First-principles data

| Formula | Symmetry | System | Theory | Remark | Result |
|---|---|---|---|---|---|
| gas-phase dissociative ionization e⁻ + SnCl2(PMe3) → SnCl(PMe3)⁺ + Cl + 2 e⁻ | - | - | PBE0-D3(BJ)//ωB97X-D3(BJ) | not checked against measurements | thermodynamic threshold energy at 0 K 9.89 eV |
| bixbyite In₂O₃ | Ia-3 | technetium-on-indium substitution (Tc_{In}), lowest formation energy configuration for each q | DFT-r2SCAN | the supercell may bias an open shell's anisotropy; not checked against measurements | min. slope of formation energy vs. (001) biaxial tensile strain across orientational variants of the defect, q = +3, EF = VBM -35 meV/%; largest (most positive) strain derivative of the formation energy among defect orientations, (001) biaxial tension, charge state +3, Fermi level at the valence band maximum -3 meV/%; strain derivative of the defect formation energy for uniaxial stress along [110] (tensile strain positive), charge state +3, EF at the VBM, minimum over defect orientations -22 meV/%; max. dE_f/dε over orientations (uniaxial stress ∥ [110], tensile ε > 0, q = +3, EF = E_VBM) -1 meV/% |
| Hdmap adsorbed on Ni/Si-terminated NiSi(010) (axes b < a < c) | - | Hdmap: 1-dimethylamino-2-propanol | rev-vdW-DF2 | - | ΔE_ZPE upon adsorption 0.01 eV; q_ads (Bader) -0.13 e; ΔΦ_ads at an area of 1.16 nm² per adsorbate -1.54 eV; wavenumber of the stiffest harmonic adsorbate mode 3029 cm-1 |
| gas-phase oxidative addition CoCp(CO) + SiH4 → CoH(SiH3)Cp(CO) | - | - | ωB97X-D3(BJ) | - | interatomic distance of the former Si–H bond in the product 2.09 Å; Mayer bond order of the broken Si-H bond in the product 0.18; distance between the newly bonded Co and Si atoms in the product 2.21 Å; Mayer bond order of the new Co-Si bond in the product 0.76; distance between the newly bonded Co and H atoms in the product 1.46 Å; Mayer bond order of the new Co-H bond in the product 0.69 |
| dimerized Si(100) (2×1) with a monolayer of Cl, one on each dimer atom | - | Si atom (in H2ISi; bonded to 2 H and I, and to Cl of the surface) of reacted SiH2I2 (split into ClH2ISi (with Cl from the slab, with no bond to the surface) and I (on Si)), at a coverage of 0.85/nm² | r²SCAN ΔSCF on r²SCAN+rVV10 geometries | not checked against measurements; other products may be lower | chemical shift of the silicon 2p3/2 binding energy relative to Si with 2 H and 2 I neighbours in SiH₂I₂ vapour -0.45 eV; Si 2p3/2 initial-state CLS (vs. Si bonded to 2 H and 2 I in gas-phase SiH₂I₂) 0.30 eV; relaxation part of the Si 2p3/2 XPS chemical shift relative to silicon bonded to 2 hydrogen and 2 iodine atoms in gas-phase SiH₂I₂ -0.75 eV |
| the gas-phase dissociative ionization e⁻ + NiCl2(OH2) → NiCl2 + H2O⁺ + 2 e⁻ | - | - | ωB97M-V//ωB97X-D3(BJ) | not checked against measurements | thermodynamic threshold energy at 0 K 13.24 eV |
| CCCCC* dissociation into CCC* and C2* on the Al-terminated θ-CuAl₂(001) surface | - | - | RPBE//rev-vdW-DF2 | the surface itself rearranges | energy barrier for the surface reaction from the adsorbed initial state 1.66 eV |
| a-SiO₂ (4.1 Si-CH₃/nm²) | - | Al atom (in C4H10Al; bonded to 2 C, and to O of the surface) of reacted AlEt3 (split into C4H10Al (on O) and C2H5 (on Si)), at a coverage of 0.69/nm² | r²SCAN+rVV10 | one small patch, and a learned potential made the glass; other products may be lower | smallest bond length d(Al–C) 1.95 Å; longest Al–C bond length 1.96 Å; Al–O(surf) bond length 1.70 Å; vertical offset Δz from the highest non-H atom of the pre-adsorption surface 1.1 Å |
| decomposition of adsorbed AlH₂(hfac) to adsorbed AlH₂ and adsorbed hfac on Rh(111) | - | hfac: hexafluoroacetylacetonate | rev-vdW-DF2 | this method puts whole depositions too far uphill; a bond is so stretched that an adsorbate may be little more than its pieces | reaction energy at infinite separation of the adsorbed species 0.69 eV |
| (0001) face of ruthenium with 25% of its hcp hollows filled by oxygen in a 2×2 superstructure | - | C atom (in C7H9; bonded to H and 2 C, and to Ru of the surface; C-C 1.46 Å, C-surface Ru 2.15 Å) of the adsorbed product of the step Ru(EtCp)2 → Ru(EtCp)* + EtCp*, at a coverage of 0.99/nm² | RPBE ΔSCF on r²SCAN+rVV10 geometries | not checked against measurements; the product may have lower forms | C 1s binding energy shift relative to C bonded to H, 2 C and Ru in gas-phase Ru(EtCp)2 (1.43, 1.43 and 2.18 Å from its heavy neighbors), with the adsorbate-free surface's work function added -0.96 eV |
| pristine Co(0001) | - | reaction Mo(MeCp)(CO)2(NO) → C8H6MoNO3* + H* (by C-H scission; Mo(MeCp)(CO)2(NO) = dicarbonyl(methylcyclopentadienyl)(nitrosyl)molybdenum), slab cell with a surface area of 0.84 nm² | r²SCAN+rVV10 | not checked against measurements; other bonds change too | ΔE, separated reactants → adsorbed products -2.23 eV |
| *Co(CO)₃(NO) decomposition to *Co(CO)₃ + *NO over the Si-terminated (111) facet of CoSi₂ already covered by 2.7 O adatoms per nm² | - | lateral cell area: 1.12 nm² | harmonic transition-state theory on RPBE//rev-vdW-DF2 | the surface itself rearranges; DFT didn't follow the whole path | log10 kb (s⁻¹ per site, unit coverages) at 300 °C -5.8; log10 of the reactive uptake coefficient at 300 °C, excluding site blocking by the layer -16.4 |
| amorphous InGaZnO4 of low density (5.53 g/cm³) | - | O atom (bonded to 3 In and 1 Ga at 1.90 to 2.32 Å), defect-free, quenched sample 1 | HSE06 on r²SCAN geometries | such values missed their lab check; a learned potential made the glass | C_Q (e²qQ/h) of ¹⁷O -2.97 MHz |
| reaction CH₃* + O* → CH₂* + OH* on the Mo(321) surface | - | - | harmonic transition-state theory on r²SCAN+rVV10//rev-vdW-DF2 | the same calculation in rev-vdW-DF2 missed its lab check on barriers | log10(kf/s⁻¹) at 200 °C, per site at unit coverages -2.1; log10(kf/s⁻¹) at 300 °C, per site at unit coverages 0.5; log10(kf/s⁻¹) at 400 °C, per site at unit coverages 2.3; log10 kb (s⁻¹ per site, unit coverages) at 300 °C 6.2 |
| bare alpha-Al₂O₃(0001) | - | top Al atom (originally bonded to 3 O) carrying 2 acac (the surface has 2 H on its O atoms), A = 1.37 nm² per surface cell | r²SCAN+rVV10 | a state may be metastable; crowded by its periodic images | Bader charge of the Al atom 2.61 e; Σq_Bader over the ligands -1.76 e; Al atom outward displacement 1.08 Å; shortest Al-surface bond distance, d_min 1.77 Å; Nb(Al–surface), remaining 3 |
| the gas-phase ion-pair formation e⁻ + AlH(OiPr) → AlH⁻ + OiPr⁺ (rearranged) + e⁻ | - | - | B2GP-PLYP-D3(BJ)//ωB97X-D3(BJ) | not checked against measurements | thermodynamic threshold energy at 0 K 9.06 eV |
| the reaction Al(CH3CH(CH2)CH3)F2* → AlF2* + CH3CH(CH2)CH3* on Al-terminated RuAl(100) | - | - | harmonic transition-state theory on rev-vdW-DF2 | this method missed its lab check on barriers | log₁₀ of the forward rate constant kf (s⁻¹) at 200 °C 1.0; log₁₀ of the forward rate constant kf (s⁻¹) at 300 °C 3.1; log₁₀ of the forward rate constant kf (s⁻¹) at 400 °C 4.6; log10 kb (s⁻¹ per site, unit coverages) at 300 °C 8.8; log10 of the reactive sticking coefficient at 300 °C 0.0 |
| a free-standing (100) film of 2 cation layers cut from brookite (Pbca) TiO2 | - | indexed on a 9.2 × 5.4 × 5.1 Å cell, bare | PBEsol on r²SCAN+rVV10 geometries | not checked against measurements; the film left that phase as it relaxed, and what it became depends on the search | surface excess energy per unit area relative to the parent crystal, averaged over both sides 0.694 J m⁻²; absolute vacuum-level difference between the two surfaces 0.00 eV |
| beta-Ga2O3 | C2/m | Se on O's site, in its lowest form at each charge | DFT-HSE06 | not checked against measurements | relaxation volume in charge state 0 15.3 Å^3; rate of change of formation energy with (001) in-plane biaxial tensile strain at charge 0 -165 meV/%; strain derivative of the defect formation energy under uniaxial tension along [100], charge state 0 -19 meV/% |
| Ti(NH₃)Br₂(ads) on TiN(100) with N/Ti termination | - | - | rev-vdW-DF2 | - | shortest Ti–N bond length between adsorbate and surface 1.94 Å; shortest bond between an Ti atom of the adsorbate and an Ti atom of the surface 2.76 Å; shortest Br–Ti bond length between adsorbate and surface 2.78 Å; Ti-Br bond length of the adsorbed species 2.50 Å; Ti-N bond length of the adsorbed species 2.26 Å; length of the longest N-H bond within the adsorbed species 1.03 Å |
| CH₃N(C)CH₂CNC(a) → CH₃N(C)CH₂C(a) + CN(a) on the nickel (111) surface | - | - | r²SCAN+rVV10//rev-vdW-DF2 | the same calculation in rev-vdW-DF2 missed its lab check | energy barrier for the surface reaction from the adsorbed initial state 0.45 eV |
| gaseous AlH3(PMe3)⁻ | - | doublet, in loosely held pieces, anion of: trihydrido(trimethylphosphine)aluminium | ωB97X-D3(BJ) | the ion is at best metastable | Hirshfeld atomic charge of Al -0.19 e; spin population (Hirshfeld) of the aluminum atom 0.84 |
| Y-doped tetragonal (P42/nmc) Hf₀.₅Zr₀.₅O₂ with Y on 6.25% of cation sites and compensating vacancies on 1.56% of O sites | - | σ = 0, single SQS configuration, Hf₁₅Zr₁₅Y₂O₆₃ | DFT-HSE06 | not checked against measurements | calculated Eg (counting any defect levels) 5.8 eV |
| Si–C bond cleavage in the SiC or SiCO cluster model Si(CH₂SiH₃)₂F-CH₂SiH₃ by HF in aqueous solution | - | extra explicit waters: 3, etchant: 1 M, mechanism: associative | ωB97M-V/SMD//B3LYP-D4 | this method missed its lab check | reactant-complex free energy at 25 °C, referenced to the free reactants 28.1 kJ mol⁻¹; Gibbs free energy of the intermediate (adduct) relative to the separated reactants at 25 °C 64.7 kJ mol⁻¹; relative Gibbs energy of TS2 at 25 °C (Si-C cleavage and 2 H transfers, separated reactants = 0) 164.6 kJ mol⁻¹; G_rel of the product complex (25 °C, reference: infinitely separated reactants) -75.1 kJ mol⁻¹ |
| gaseous CuO | - | 10 Pa partial pressure, N₂ buffer gas at 100 Pa | unimolecular rate theory on ωB97M(2)//PBE0-D3(BJ) | the same calculation in ωB97M-V missed its lab check on main-group rates | log10 of the upper limit to the total single-step unimolecular decomposition rate in s⁻¹ at 100 °C -32.3; log10 of the upper limit to the total single-step unimolecular decomposition rate in s⁻¹ at 200 °C -24.0; log10 of the upper limit to the total single-step unimolecular decomposition rate in s⁻¹ at 300 °C -18.7; log10 of the upper limit to the total single-step unimolecular decomposition rate in s⁻¹ at 400 °C -14.9 |
| La2O3 | P-3m1 | A-type structure, in shear on (11-20) along [0001], other stresses relaxed | DFT-r2SCAN | the indices depend on the axes' setting, which may be turned 180° about c from the usual one | strain normal to the shear plane at 38.5% shear strain 7.5 % |
| Al(CH₃)Br on the Al-terminated (110) surface of Al₃Ti | - | - | rev-vdW-DF2 | - | shortest Al–Ti bond length between adsorbate and surface 2.68 Å; shortest bond between an Al atom of the adsorbate and an Al atom of the surface 2.83 Å; shortest Br–Al bond length between adsorbate and surface 2.54 Å; Al-Br bond length of the adsorbed species 2.59 Å; Al-C bond length of the adsorbed species 1.98 Å; C-H bond length of the adsorbed species 1.10 Å |
| bare wurtzite ZnO(10-10) | - | reaction ZnCl2* + DME(g) → ZnCl2(DME)* (DME = 1,2-dimethoxyethane) at a top Zn atom (originally bonded to 3 O), 1.34 nm² cell | RPBE//r²SCAN+rVV10 | not checked against measurements; a state may be metastable | ligand uptake energy (negative = exothermic) -0.12 eV |
| second intermediate in the aqueous cleavage of the Ge-O bond of GeH(GeH3)2-OH (a cluster model of germanium) by F⁻ | - | 3 further explicit waters, etchant at 1 mol/L, associative path; at this point: adduct | B3LYP-D4/C-PCM | - | distance between the central Ge and the leaving O 2.373 Å; Ge–F distance to the incoming group 1.912 Å; angle between the newly formed bond and the leaving-group bond 176 degrees |
| a-Ta₂O₅ (4.7 OH/nm²) | - | reaction [C2H5O]* + Ru(tmm)(CO)3 → [C2H5O]Ru(tmm)(CO)2* + CO (Ru(tmm)(CO)3 = tricarbonyl(trimethylenemethane)ruthenium) at a full inhibitor layer of ethanol (bound by EtOH + OH* → C2H5O* + H2O; 4.7 per nm²), less one molecule per cell,, lateral cell area 1.27 nm², under 10 Pa of gas | transition-state theory on rev-vdW-DF2//r²SCAN+rVV10 | not checked against measurements; an unconfirmed saddle; one patch of a glass that a learned potential made; the slab has a lower form; with estimated vibrations | log10 of net reaction events per site per second at 150 °C, disregarding competing reactions -18.2; log10 of net reaction events per site per second at 250 °C, disregarding competing reactions -15.0; log10 of net reaction events per site per second at 350 °C, disregarding competing reactions -12.8 |
| NH₂/NH₃-terminated AlN(0001), with NH₂ on 3/4 and NH₃ on 1/4 of the topmost Al atoms | - | reaction Mo(C6H6)2 → Mo(C6H6)* + C6H6, lateral cell area 1.00 nm², under 10 Pa of gas | transition-state theory on optB88-vdW//r²SCAN+rVV10 | r2SCAN+rVV10 missed its lab check on sticking probabilities; a lower path may exist; a structure isn't fully relaxed; an upper limit; from a constrained structure, not a true saddle; the polar slab has an unscreened field; with estimated vibrations | lg of the reactive collision probability at the surface at 250 °C -15.9 |
| CuCl(110) slab | - | reaction Cu* + Cl* + CH3COOH(g) → Cu(CH3COO)* + HCl(g) at a top Cu atom (originally bonded to 3 Cl), A = 1.60 nm² per surface cell | rev-vdW-DF2//r²SCAN+rVV10 | not checked against measurements; the whole slab distorted, so it may not be the real surface | ligand uptake energy (negative = exothermic) 0.52 eV |